| formula | system | functional | remark | result |
|---|---|---|---|---|
| amorphous SiO2 with 4.1 OH per nm² | reaction O-[C10H23Si]* + HfCl4 → O-HfCl3* + [C10H23Si]Cl at a full inhibitor layer of (dimethylamino)dimethyl(octyl)silane (bound by SiMe2(nOct)(NMe2) + H* → SiC10H23* + C2H7N; 2.8 per nm²), less one molecule per cell,, 1.45 nm² cell | r²SCAN+rVV10 | not checked against measurements; one patch of a glass that a learned potential made; the reference layer relaxed to a lower form; the slab has a lower form | final-state energy with products adsorbed, relative to reactants at infinite separation -0.17 eV |
| OH-terminated amorphous HfO2 (6.7 OH nm⁻²) | H2O adsorbed on a full inhibitor layer of 1-hexyne (bound by BuCCH + OH* → C6H9* + H2O; 5.0 per nm²), 1.19 nm² periodic slab, gas held at 10 Pa | transition-state theory on optB88-vdW//r²SCAN+rVV10 | r2SCAN+rVV10 missed its lab check on layers' densities and losses; one patch of a glass that a learned potential made; the reference surface relaxed to a lower form | base-10 logarithm of the equilibrium fractional coverage of the intact adsorbate at 250 °C, without reactions -4.3 |
| Si(100)-(2×1), with one H on each dimer atom, carrying the product of Ru(dmbd)(CO)3 → Ru(dmbd)(CO)2* + CO | H2 adsorbed, lateral cell area: 1.18 nm² | rev-vdW-DF2//r²SCAN+rVV10 | not checked against measurements | non-dissociative adsorption energy (negative if bound) -0.08 eV |
| clean Cu(111) surface | reaction [C3H2N2]H* + Ru(EtCp)2 → [C3H2N2]Ru(EtCp)* + EtCpH (Ru(EtCp)2 = bis(ethylcyclopentadienyl)ruthenium) at a full inhibitor layer of imidazole (bound by imidazole → C3H3N2* + ½ H2; 6.1 per nm²), less one molecule per cell,, 1.48 nm² periodic slab, gas held at 10 Pa | transition-state theory on rev-vdW-DF2//r²SCAN+rVV10 | not checked against measurements; a higher saddle may lie on the way; a spectator ligand has slipped on or left its metal; an unconfirmed saddle; with estimated vibrations | log10 of the first-order rate constant for reaction of the adsorbed species, in s⁻¹, at 250 °C -20.5 |
| clean Ru(0001) surface | reaction Hf(NMe2)4 → Hf(NMe2)3* + NMe2* (Hf(NMe2)4 = tetrakis(dimethylamido)hafnium) at a full inhibitor layer of phenol (bound by phenol → C6H5O* + ½ H2; 2.5 per nm²), 1.57 nm² periodic slab, gas held at 10 Pa | transition-state theory on r²SCAN+rVV10 | not checked against measurements; from a constrained structure, not a true saddle; the inhibitors move aside, over an unknown barrier; with estimated vibrations | base-10 logarithm of the per-site net rate in s⁻¹ at 150 °C, assuming no competing reactions -17.9; base-10 logarithm of the per-site net rate in s⁻¹ at 250 °C, assuming no competing reactions -15.7; base-10 logarithm of the per-site net rate in s⁻¹ at 350 °C, assuming no competing reactions -14.3 |
| OH-terminated amorphous Al2O3 (7.2 OH nm⁻²) | bis(acetylacetonato)dioxomolybdenum adsorbed on a full inhibitor layer of aniline (bound by aniline + OH* → C6H6N* + H2O; 4.5 per nm²), lateral cell area: 1.11 nm² | transition-state theory on rev-vdW-DF2//r²SCAN+rVV10 | not checked against measurements; crowded by its periodic images; one patch of a glass that a learned potential made; the slab has a lower form; with estimated vibrations | activation energy of non-dissociative desorption at 250 °C (Arrhenius) 0.62 eV; base-10 logarithm of the rate constant for desorption of the intact molecule in s⁻¹ at 150 °C 11.1; base-10 logarithm of the rate constant for desorption of the intact molecule in s⁻¹ at 250 °C 12.6 |
| bare TiN(100) | reaction [C6H6N]* + ZrCl4 → Cl* + [C6H6N]ZrCl3 at a full inhibitor layer of aniline (bound by aniline → C6H6N* + ½ H2; 4.5 per nm²), less one molecule per cell,, 1.78 nm² cell | r²SCAN+rVV10 | not checked against measurements; in the adsorbed product the ligand only bridges to the surface; its electronic state is in doubt | final-state energy with products adsorbed, relative to reactants at infinite separation -1.21 eV |
| amorphous Ta2O5 surface with 4.7 OH per nm², after dissociative adsorption Ru(chd)(CO)3 → Ru(chd)(CO)2* + CO | H2 adsorbed, 1.27 nm² periodic slab, gas held at 10 Pa | transition-state theory on r²SCAN+rVV10 | not checked against measurements; one patch of a glass that a learned potential made; the precursor's own reaction is doubtful; the slab has a lower form | base-10 logarithm of the equilibrium fractional coverage of the intact adsorbate at 250 °C, without reactions -7.4 |
| model native oxide of Mo: a-MoO3, 4.1 OH nm⁻² | tricarbonyl(trimethylenemethane)ruthenium adsorbed on a full inhibitor layer of pyridine (bound by pyridine → C5H4N* + H*; 2.0 per nm²), less one molecule per cell,, lateral cell area: 1.46 nm² | rev-vdW-DF2//r²SCAN+rVV10 | not checked against measurements; one patch of a glass that a learned potential made | non-dissociative adsorption energy (negative if bound) -0.66 eV |
| AlN(0001), with NH2 on three in four of the top Al atoms and NH3 on the rest, carrying the product of N-H* + Ru(acac)3 → N-Ru(acac)2* + Hacac | reaction Ru(acac)2* + H2 → RuH(acac)* + Hacac, 1.00 nm² cell | optB88-vdW//r²SCAN+rVV10 | not checked against measurements; the gaseous product is hardly bound there; the polar slab has an unscreened field; the precursor's own reaction is doubtful | final-state energy with products adsorbed, relative to reactants at infinite separation 0.92 eV |
| β-Si3N4(0001) with 6.0 Si-H and 6.0 NH per nm² | MoF6 adsorbed, 1.50 nm² cell | transition-state theory on HSE06-D3(BJ)//r²SCAN+rVV10 | not checked against measurements; includes a rearrangement of the surface; the adsorbed molecule has a nearly broken bond | activation energy of non-dissociative desorption at 250 °C (Arrhenius) 2.47 eV; base-10 logarithm of the rate constant for desorption of the intact molecule in s⁻¹ at 150 °C -13.9; base-10 logarithm of the rate constant for desorption of the intact molecule in s⁻¹ at 250 °C -8.2; base-10 logarithm of the rate constant for desorption of the intact molecule in s⁻¹ at 350 °C -4.4; base-10 logarithm of the rate constant for desorption of the intact molecule in s⁻¹ at 450 °C -1.7 |
| TiC(100) (clean surface) | reaction Ru(tmm)(CO)3 → Ru(tmm)(CO)2* + CO* (Ru(tmm)(CO)3 = tricarbonyl(trimethylenemethane)ruthenium), lateral cell area: 1.21 nm² | rev-vdW-DF2//r²SCAN+rVV10 | r2SCAN+rVV10 missed its lab check on barriers | transition-state energy relative to the separated reactants -0.80 eV |
| wurtzite CoO(0001) with 5.7 bridging OH per nm² (a model of cobalt's native oxide), carrying the product of Ru(dmbd)(CO)3 → Ru(dmbd)(CO)2* + CO | H2 adsorbed, lateral cell area: 1.40 nm² | HSE06-D3(BJ)//r²SCAN+rVV10 | not checked against measurements | non-dissociative adsorption energy (negative if bound) -0.13 eV |
| Si0.5Ge0.5(100)-(2×1), with one H on each dimer atom | reaction MoO2Cl2 → MoO2Cl* + Cl* (opening one of the surface's Si-Ge bonds), 1.22 nm² cell, gas at 10 Pa | transition-state theory on rev-vdW-DF2//r²SCAN+rVV10 | this method missed its lab check on sticking probabilities; one random arrangement of the alloy; with estimated vibrations | log10 of the first-order rate constant for reaction of the adsorbed species, in s⁻¹, at 250 °C -1.2 |
| Mo(110) with a (2×1) overlayer of 0.5 ML O in threefold hollow sites | bis(ethylcyclopentadienyl)ruthenium adsorbed on a full inhibitor layer of butanethiol (bound by BuSH → C4H9S* + ½ H2; 5.0 per nm²), less one molecule per cell,, lateral cell area: 1.82 nm² | r²SCAN+rVV10 | a better pose may have been missed; the reference layer relaxed to a lower form | nearest-neighbour distance from the molecule's C to inhibitor H 2.50 Å; vertical distance of the precursor's Ru above the undisturbed layer's highest heavy atom 2.2 Å; Bader charge of the adsorbate 0.02 e |
| bare W(110) | reaction [C6H5N]H* + HfCp(NMe2)3 → [C6H5N]Hf(C5H5)(NMe2)2* + HNMe2 (HfCp(NMe2)3 = (cyclopentadienyl)tris(dimethylamido)hafnium) at a full inhibitor layer of aniline (bound by aniline → C6H6N* + ½ H2; 2.7 per nm²), 1.48 nm² cell, gas at 10 Pa | transition-state theory on r²SCAN+rVV10 | not checked against measurements; with estimated vibrations | base-10 logarithm of the per-site net rate in s⁻¹ at 150 °C, assuming no competing reactions -14.8; base-10 logarithm of the per-site net rate in s⁻¹ at 250 °C, assuming no competing reactions -13.4; base-10 logarithm of the per-site net rate in s⁻¹ at 350 °C, assuming no competing reactions -12.3 |